When a neutral S atom on C's site in diamond(001)-2×1, clean (in-plane supercell area 1.01 nm²) is calculated with r²SCAN+rVV10 (remark: a carrier lies partly on the slab's underside; its electronic state is in doubt; the reference's carrier lies at the surface, so it depends on that one's depth), the Bader charge of the S atom (in the third atomic layer (between the dimer rows)) is 0.46 e, the Bader charge of the S atom (in the third atomic layer (under a dimer row)) is 0.55 e, the Bader charge of the S atom (in the fourth atomic layer (between the dimer rows)) is 0.42 e, the Bader charge of the S atom (in the fourth atomic layer (under a dimer row)) is 0.50 e, the net Bader charge on the S atom in the sixth atomic layer is 0.51 e and the Bader charge of the S atom (in the ninth atomic layer) is 0.53 e.